DFT results

r2SCAN+rVV10 run on Pb2O3 [P21/c] finished: cohesive energy = 4.10 eV atom⁻¹
r2SCAN+rVV10 run on γ-nickel finished: cohesive energy = 4.91 eV atom⁻¹ [observed: cohesive energy = 4.44 eV per atom (fcc)]
r2SCAN run on C-type gadolinia finished: cohesive energy = 7.03 eV atom⁻¹
RPA run on antifluorite Li2Te [Fm-3m], on the r2SCAN structure finished: cohesive energy = 2.91 eV atom⁻¹ [observed: cohesive energy = 2.97 eV per atom (heats of formation)]
r2SCAN+rVV10 run on AlB2-type magnesium diboride finished: cohesive energy = 4.99 eV atom⁻¹ [observed: cohesive energy = 323.3 kcal/mol, or 4.673 eV per atom (derived from formation enthalpy at 298 K)]
r2SCAN run on half-Heusler ZrNiSn [F-43m] finished: cohesive energy = 5.29 eV atom⁻¹
r2SCAN run on alpha-boron suboxide finished: cohesive energy = 6.47 eV atom⁻¹
r2SCAN+rVV10 run on trigonal Cs3Bi2Br9 (cesium bismuth bromide) [P-3m1] finished: cohesive energy = 2.91 eV atom⁻¹